DFT results

formula, space group, case, method, remark, true shear stress (at 17.5% shear strain) [GPa], true shear stress (at 21% shear strain) [GPa], true shear stress (at 22.5% shear strain) [GPa], true shear stress (at 24.5% shear strain) [GPa], true shear stress (at 28% shear strain) [GPa]
rhodium, Fm-3m, pure shear stress on the (110) plane in the [1-10] direction, r²SCAN, "run without spin, though a magnetic state lies lower at the highest stress; past the first instability in r2SCAN", 17.8, 19.2, 19.3, 19.1, 16.3